Relaxed structures from a DFT study of O on P's site in InP (F-43m)

They can include metastable forms, forms that only their symmetry keeps from distorting, and reference structures, such as a clean host or a free molecule. Many lattices were held, and may come from another functional. Learned potentials proposed many of the starting structures, and made any amorphous part.

A supercell with the defect (32 In, 1 O and 31 P atoms, net moment 1 μB), relaxed in r2SCAN:
64
Lattice="0 0 11.8134 0 11.8135 0 -11.8135 0 0" pbc="T T T"
In -5.881 0.024 0.006
In -8.88 8.839 0.007
In -2.811 3.084 0.144
In -0.128 5.762 0.145
P -10.384 1.522 1.47
P -4.385 1.526 1.477
P -7.385 4.432 1.475
O -1.448 4.4 1.506
P -10.383 7.34 1.475
P -4.38 7.333 1.485
P -7.383 10.341 1.474
P -1.482 10.336 1.473
In -0.13 3.082 2.822
In -2.81 5.762 2.823
In -8.882 0.026 2.944
In -2.961 0.005 2.95
In -5.906 2.959 2.948
In -8.866 5.914 2.949
In -5.888 8.843 2.947
In -0.006 8.859 2.946
P -7.384 1.482 4.425
P -1.482 1.524 4.383
P -10.385 4.435 4.382
P -4.385 4.43 4.381
P -1.478 7.338 4.381
P -7.38 7.38 4.429
P -10.343 10.34 4.421
P -4.425 10.333 4.43
In -5.909 0.001 5.906
In -0.004 0.027 5.88
In -8.883 2.963 5.88
In -2.961 2.957 5.902
In -5.881 5.901 5.883
In -0.006 5.913 5.902
In -2.944 8.839 5.885
In -8.867 8.863 5.901
P -10.343 1.487 7.381
P -4.425 1.476 7.388
P -7.383 4.433 7.379
P -1.482 4.433 7.383
P -10.339 7.378 7.387
P -4.425 7.381 7.382
P -7.389 10.338 7.382
P -1.475 10.34 7.38
In -8.868 0.006 8.858
In -2.945 0.02 8.882
In -5.889 2.96 8.878
In -0.007 2.961 8.862
In -8.88 5.9 8.88
In -2.957 5.912 8.871
In -0.007 8.841 8.878
In -5.912 8.863 8.856
P -7.38 1.477 10.341
P -7.384 7.379 10.341
P -10.339 10.332 10.342
P -4.426 10.336 10.339
P -1.479 1.525 10.382
P -10.384 4.432 10.38
P -4.38 4.422 10.387
P -1.467 7.332 10.388
In -0.007 0.004 11.807
In -8.866 2.958 11.805
In -5.898 5.908 11.812
In -2.957 8.849 11.808

A supercell with the defect (32 In, 1 O and 31 P atoms, net moment 1 μB), relaxed in PBEsol:
64
Lattice="0 0 11.8134 0 11.8135 0 -11.8135 0 0" pbc="T T T"
In -5.882 0.024 0.006
In -0.001 0.001 0.001
In -5.906 5.905 0.001
In -8.881 8.84 0.008
In -2.816 3.09 0.137
In -0.135 5.771 0.135
P -10.384 1.523 1.476
P -4.381 1.525 1.476
P -7.386 4.429 1.478
O -1.475 4.43 1.477
P -10.384 7.338 1.475
P -4.383 7.334 1.476
P -7.381 10.338 1.476
P -1.481 10.334 1.476
In -0.133 3.09 2.816
In -2.816 5.77 2.817
In -8.88 0.023 2.944
In -5.883 8.838 2.945
In -2.953 0.007 2.954
In -5.899 2.954 2.953
In -8.867 5.909 2.954
In -0.004 8.852 2.952
P -7.385 1.481 4.426
P -1.475 1.526 4.381
P -10.384 4.43 4.384
P -4.381 4.431 4.382
P -1.477 7.334 4.385
P -7.381 7.381 4.426
P -10.343 10.341 4.42
P -4.426 10.334 4.426
In -5.907 -0.001 5.907
In -0.005 0.025 5.882
In -8.88 2.962 5.885
In -2.953 2.953 5.9
In -5.882 5.901 5.882
In 0 5.905 5.906
In -2.945 8.839 5.885
In -8.867 8.861 5.901
P -10.341 1.484 7.381
P -4.424 1.479 7.385
P -7.38 4.431 7.382
P -1.48 4.43 7.385
P -10.34 7.38 7.387
P -4.426 7.381 7.381
P -7.39 10.338 7.382
P -1.475 10.339 7.382
In -8.863 0.006 8.863
In -2.946 0.02 8.883
In -5.881 2.962 8.88
In -0.004 2.953 8.868
In -8.881 5.899 8.88
In -2.954 5.91 8.868
In -0.007 8.84 8.88
In -5.913 8.858 8.857
P -7.379 1.483 10.339
P -7.388 7.379 10.341
P -10.34 10.333 10.34
P -4.429 10.337 10.337
P -1.478 1.522 10.386
P -10.384 4.431 10.382
P -4.383 4.431 10.386
P -1.474 7.338 10.383
In -8.867 2.954 11.811
In -2.956 8.853 11.81

A supercell with the defect (32 In, 1 O and 31 P atoms, net moment 1 μB), relaxed in RPBE:
64
Lattice="0 0 11.8134 0 11.8135 0 -11.8135 0 0" pbc="T T T"
In -5.883 0.024 0.006
In 0 0.001 0.002
In -5.905 5.906 0.001
In -8.88 8.842 0.009
In -2.821 3.085 0.133
In -0.129 5.776 0.132
P -10.382 1.522 1.478
P -4.383 1.524 1.475
P -7.386 4.429 1.478
O -1.475 4.43 1.477
P -10.382 7.34 1.474
P -4.384 7.335 1.478
P -7.381 10.339 1.475
P -1.481 10.335 1.476
In -0.13 3.086 2.821
In -2.821 5.773 2.821
In -8.879 0.022 2.944
In -5.883 8.84 2.944
In -2.954 0.007 2.954
In -5.901 2.954 2.953
In -8.867 5.91 2.954
In -0.005 8.853 2.953
P -7.385 1.48 4.427
P -1.474 1.525 4.382
P -10.383 4.429 4.385
P -4.384 4.432 4.383
P -1.479 7.335 4.386
P -7.38 7.382 4.426
P -10.343 10.341 4.421
P -4.426 10.334 4.427
In -5.907 -0.001 5.907
In -0.006 0.025 5.883
In -8.879 2.963 5.885
In -2.953 2.953 5.9
In -5.883 5.901 5.882
In 0 5.905 5.906
In -2.944 8.84 5.885
In -8.866 8.86 5.902
P -10.341 1.484 7.381
P -4.424 1.478 7.386
P -7.38 4.431 7.381
P -1.48 4.43 7.385
P -10.34 7.38 7.387
P -4.426 7.382 7.38
P -7.39 10.338 7.382
P -1.474 10.338 7.382
In -8.863 0.005 8.862
In -2.945 0.018 8.882
In -5.881 2.963 8.879
In -0.004 2.952 8.867
In -8.88 5.897 8.88
In -2.954 5.91 8.867
In -0.008 8.84 8.88
In -5.913 8.858 8.857
P -7.379 1.483 10.339
P -7.388 7.38 10.341
P -10.34 10.334 10.34
P -4.43 10.337 10.337
P -1.48 1.52 10.385
P -10.383 4.432 10.38
P -4.384 4.429 10.384
P -1.473 7.338 10.382
In -8.867 2.953 11.811
In -2.957 8.853 11.81
